DFT results

According to r2SCAN+rVV10, TlBiO<sub>8</sub>N<sub>2</sub> (Pba2, no. 32) has a crystallographic density D<sub>x</sub> of 6.65 g/cm3, a formation energy with respect to competing phases of 32 meV atom⁻¹ and an E<sub>coh</sub> per atom of 3.75 eV atom⁻¹.